Calculations on ReW$_3$Zr$_2$ (R-3m) (face: (0 2 1)) with r²SCAN yield an E$_{surf}$ of the energetically most favourable (021) termination of 2.19 J/m^2 and a work function of the most stable (021) termination of 3.62 eV.